Within r2SCAN+rVV10, a C atom (in C8H19HfN2; bonded to H, N, C and Hf) of the adsorbed product of the step O-Hf(NEt2)3* → O-Hf(NEt2)(NEtCHMe)* + HNEt2 (earlier: Hf(NEt2)4 binds at O-H and loses NEt2 as HNEt2) on α-cristobalite SiO2(101) with 4.9 single silanols per nm² (coverage 0.61 per nm²) (remark: the product may have lower forms) is found to have a carbon–hydrogen bond length of 1.10 Å, a carbon–nitrogen bond length of 1.47 Å, a d(C–C) of 1.52 Å, a carbon–hafnium bond length of 2.19 Å and a vertical distance above the highest heavy atom of the adsorbate-free surface of 2.7 Å.